Crystal, Symmetry, Method, Magnetic moment per atom [μB per atom]
Ge2WO5, P1, r2SCAN, 0.00